Simulation summary

compound  symmetry  case  theory  remark  result
SnGe₄Si  P1  As on the Sn site (AsSn) (next to 2 Ge and 2 Si), substituted fraction x = 1/4  PET-OMat-S (machine-learned potential)  -  substitutional energy 0.11 eV
titanium palladium indium antimonide (Ti₂Pd₂InSb)  Fdd2  neutral interstitial Ti (Tiᵢ), simulation box of 24 atoms  DFT-r2SCAN  doubtful: the moment doesn't fit the electron count, so bands are partly filled on this k-mesh  M_tot per cell 3.889 μB; largest atomic spin magnetic moment 1.391 μB
Sr2CoAuN  P4/mmm  Ag substituting for Au, 1 in 6  DFT-PBEsol  -  substitutional energy 0.90 eV
Mg2CuNiGe2  -  (010) film, about 12 Å thick ({001} on the underlying tetragonal axes)  DFT (LDA)  -  calculated band gap E_g 0.00 eV
hafnium gallium tin nitride (Hf₄GaSnN₂)  P6̄m2  (112̄0) facet, 8.0 Å thick film  DFT-r2SCAN  -  electron work function 3.46 eV
titanium tungsten phosphide (TiWP₂)  P3̄m1  (112̄0) facet, 11.2 Å thick film  DFT-r2SCAN  -  electron work function 4.42 eV
Mg₂In₇ intermetallic  P3̄1m  (0001) facet, 7.3 Å thick film  DFT-r2SCAN  -  average nearest-neighbor distance 3.266 Å; slab thickness between the outermost nuclei 5.240 Å; separation of the closest pair of atoms 3.250 Å
cubic Cs₂NaAlF₆  Fm3̄m  -  PET-MAD-S 1.6 (machine-learned potential)  -  ΔH_f -3.45 eV/atom
Ca₂MnPt₄Ga₃ intermetallic  P4̄m2  neutral antisite Ga on the Pt sublattice (GaPt) (site 1 of 3), 30-atom cell, μ_i = μ_i(pure element)  DFT-PBEsol  -  formation energy E_f 1.37 eV
Al₆As₅Sb  Pmm2  neutral antisite Sb on the As sublattice (SbAs) (site 2 of 3), 72-atom cell, μ_i = μ_i(pure element)  DFT-HSE06  doubtful: it includes the strain energy of another functional's geometry  formation energy E_f 0.90 eV
CdZn₇S₇Se  Pm  neutral interstitial S (Sᵢ), simulation box of 32 atoms  DFT-PBEsol  -  calculated widest band gap in the vicinity of the Fermi level 1.334 eV; calculated HOMO-LUMO energy gap ΔE_HL 1.334 eV
lanthanum iridium tin germanide (La₂Ir₄Sn₃Ge)  P4̄m2  neutral Ir vacancy (VIr) (site 3 of 3), 30-atom cell, μ_i = μ_i(pure element)  SevenNet-l3i5 (machine-learned potential)  -  formation energy E_f 0.34 eV